Crystal	System	Method	Remark	Result
an antiparallel bilayer of GaSe-type AlSe sliding from AbbA BaaB to AbbA CbbC stacking	sites lettered from the bottom, anions in capitals	r²SCAN+rVV10	not checked against measurements	interlayer binding energy (in AbbA BaaB stacking) 14.13 meV/Å²; sliding energy barrier per cell from AbbA BaaB stacking 13.16 meV per unit cell; sliding barrier per area (out of AbbA BaaB stacking) 1.086 meV/Å²; energy barrier for interlayer sliding away from AbbA CbbC stacking 10.44 meV per unit cell; peak interlayer shear stress (out of AbbA BaaB stacking) 241 MPa
parallel CdCl2-on-ZrSe2 heterobilayer sliding from the AbC AbC to the AbC BcA configuration	atomic planes listed from the bottom, A/B/C for anions, layers strained to share one in-plane unit cell	DFT (LDA)	not checked against measurements; the LDA lacks long-range dispersion	binding energy between the layers in AbC AbC stacking 9.20 meV/Å^2
a 5-layer stack of BN in Ab Bc Cb Ba Ac stacking	sites lettered from the bottom, anions in capitals	rev-vdW-DF2	not checked against measurements; this method probably binds layers somewhat too strongly	Eb per interface 21.26 meV/Å^2
a 4-layer stack of H-MoTe2 in AbA BcB CbC BaB stacking	sites lettered from the bottom, anions in capitals	rev-vdW-DF2	not checked against measurements; sensitive to the choice of valence shells	Eb per interface 23.20 meV/Å^2
an antiparallel bilayer of Bi2Te3 sliding from AbCaB CbAcB to AbCaB AcBaC stacking	sites lettered from the bottom, anions in capitals	optB86b-vdW	not checked against measurements; sensitive to the choice of valence shells	binding energy per area between adjacent layers 22.97 meV/Å^2; sliding energy barrier 36.09 meV per unit cell; interlayer sliding barrier per unit area 2.185 meV/Å^2; critical shear stress for interlayer sliding 442 MPa
AbbA–CaaC–AbbA–BccB-stacked 4L GaSe	stacking listed bottom to top, anions in uppercase	rev-vdW-DF2	not checked against measurements; sensitive to the choice of valence shells	Eb per interface 15.64 meV/Å^2
5-layer MoS2 in AbA BcB CaC BcB CbC stacking	stacking listed bottom to top, anions in uppercase	rev-vdW-DF2	not checked against measurements; this method probably binds layers somewhat too strongly	Eb per interface 22.69 meV/Å^2
polar α-In2Se3-type monolayer Al2Se3 covered with a monolayer of SnS2	1×1/1×1 stack, matching strain applied to the polar layer, its 6-fold side facing SnS2 and its polarization P pointing away	rev-vdW-DF2	not checked against measurements; sensitive to the choice of valence shells	binding energy per area between adjacent layers 17.62 meV/Å^2; vdW gap d_vdW (atomic plane to atomic plane) 3.060 Å
a 4-layer stack of MoSe2 in AbA BcB CbC BcB stacking	sites lettered from the bottom, anions in capitals	rev-vdW-DF2	not checked against measurements; sensitive to the choice of valence shells	Eb per interface 22.86 meV/Å^2
polar α-In2Se3-type monolayer Ga2Se3 covered with a monolayer of PtSe2	cells: 1×1 on 1×1, polar layer: strained to match, dipole toward PtSe2, fourfold side at the interface	optB86b-vdW	not checked against measurements; sensitive to the choice of valence shells	binding energy per area between adjacent layers 20.93 meV/Å^2; vdW gap d_vdW (atomic plane to atomic plane) 3.030 Å
4-layer WS2 with AbA CaC AcA CbC stacking	stacking listed bottom to top, anions in uppercase	rev-vdW-DF2	not checked against measurements; this method probably binds layers somewhat too strongly	Eb per interface 22.61 meV/Å^2
MoS2 monolayer on a polar CuInP2S6 monolayer	2×2 MoS2 on the Cu-free side of a 1×1 polar layer, the latter strained to match with its dipole pointing away from the interface	rev-vdW-DF2	not checked against measurements; this method probably binds layers somewhat too strongly	binding energy per area between adjacent layers 16.55 meV/Å^2
a bilayer of GaSe-type GaInSe2 (Se-In-Ga-Se from the bottom) on ZrSe2 sliding from AbC AbbA to AbC BccB stacking	sites lettered from the bottom, anions in capitals, strained to a common lattice	r²SCAN+rVV10	not checked against measurements	interlayer binding energy (in AbC AbbA stacking) 16.24 meV/Å²; E_barrier for interlayer sliding out of AbC AbbA stacking 20.01 meV per unit cell; sliding energy barrier per unit area out of AbC AbbA stacking 1.573 meV/Å^2; interlayer sliding barrier for sliding away from AbC BccB stacking 8.55 meV per unit cell
a bilayer of GaSe-type Ga2SSe (S-Ga-Ga-Se from the bottom) on GaS sliding from AbbA BaaB to AbbA CbbC stacking	sites lettered from the bottom, anions in capitals, strained to a common lattice	DFT (LDA)	not checked against measurements; the LDA lacks long-range dispersion	interlayer binding energy (in AbbA BaaB stacking) 8.49 meV/Å²